(101)-oriented alpha-cristobalite SiO2 with 4.9 Q3 Si-OH surface sites per nm², band of the bend of OH bonded to Hf (one mode per cell) at the reacting site before the step O-Hf(C5H5)(NMe2)(OH)* + H2O → O-Hf(C5H5)(OH)2* + HNMe2 (earlier: HfCp(NMe2)3 binds at O-H and loses NMe2 as HNMe2, then H2O replaces the grafted group's NMe2 with OH, releasing HNMe2), 1.6 nm² supercell by rev-vdW-DF2 (remark: not checked against measurements; less sure, as it couples to atoms that were held) => IIR per cell (E ⊥ surface) 8.5 km/mol